DFT results

tetragonal AlB2N2P (100) (#119), 5.9 Å film by r²SCAN+D3(BJ)-ATM (remark: doubtful: the cells may differ in a second way, such as a distortion that only some of them made, so their differences needn't come from the stated change) -> electron affinity 3.74 eV
MgZnS2 (Pnma), (010) surface, 7.3 Å film by LDA (remark: doubtful: the cells may differ in a second way, such as a distortion that only some of them made, so their differences needn't come from the stated change) -> electron affinity 3.78 eV
Ga3SeS2 (Cm), sheet, 1 layer by TM (remark: doubtful) -> electron affinity 3.50 eV
BaOsCoO6 (P312), (11-20) surface, 10.2 Å film by r²SCAN+rVV10 -> electron affinity 5.23 eV
trigonal CdCa2O3 (10-10) (#164), 11.7 Å film by HSE -> electron affinity 2.21 eV
rhombohedral ZrIn2I6 (#148), nanosheet, 1 layer by HSE -> electron affinity 3.92 eV
monoclinic MgSiPAs (010) (#9), 16.5 Å film by HISS -> electron affinity 4.11 eV
trigonal Zn2MgSrSi2 (11-20) (#164), 4.2 Å film by WC -> electron affinity 3.82 eV
orthorhombic sodium aurate (100) (#63), 3.6 Å film by GGA-PBEsol -> electron affinity 3.15 eV
orthorhombic GaCr2V2Se8 (110) (#44), 15.1 Å film by HSE (remark: doubtful: this k-mesh is coarse for a metal) -> electron affinity 4.91 eV
rhombohedral SnCu2Br6 (#148), nanosheet, 2 layers by HISS -> electron affinity 5.05 eV
monoclinic InCd2CuSe4 (010) (#8), 6.3 Å film by HISS -> electron affinity 3.99 eV